- hexagonal IrCo9 (P-6m2, No. 187): SevenNet-0 (machine-learned potential) C44 62.82 GPa, Poisson's ratio (Hill) 0.340
- Zn5S4Se (I-4m2), (100) surface, 3.8 Å film: DFT-PBEsol surface energy σ 0.4 J/m²